Computed values

We ran LDA on r2SCAN+rVV10 geometries on an isolated slab with 5 metal-atom layers built from bulk P42/nmc HfO2 in the (101) orientation (orientation given for a 3.6 × 3.6 × 5.2 Å bulk cell, each surface carrying 6 adsorbed H2O per 45 Å²) (remark: not checked against measurements; some molecules are loosely bound and turn easily; sensitive to the arrangement of H) and found that its magnitude of the difference between its faces' vacuum levels is 0.01 eV. We ran PBEsol on r2SCAN+rVV10 geometries on a slab model of the orthorhombic Pca21 ZrO2 (110) surface (free-standing, 8 cation layers) (polarization along c, H2O adsorbed on both sides, 1 per side per 37 Å² surface cell) (remark: not checked against measurements; sensitive to the arrangement of H) and found that its magnitude of the difference between its faces' vacuum levels is 0.01 eV.